First-principles data

According to RPBE//rev-vdW-DF2, the reaction (CH3)2NNH2* → N(CH3)2* + NH2* on Ir(111) precovered with 2.5 Me-amd per nm² (1.61 nm² cell, Me-amd: N,N'-dimethylacetamidinate) (remark: the reactant is unbound in this method, so this means little) has an activation barrier from the adsorbed reactant of 0.50 eV.

At the r2SCAN+rVV10//rev-vdW-DF2 level, the elementary step AlF2I* + * → AlF2* + I* on Ni2Al3(10-11) with Al termination (remark: the same calculation in rev-vdW-DF2 missed its lab check) shows an activation barrier from the adsorbed reactant of 0.33 eV and an energy of the transition state relative to the gas-phase reactant of -2.55 eV.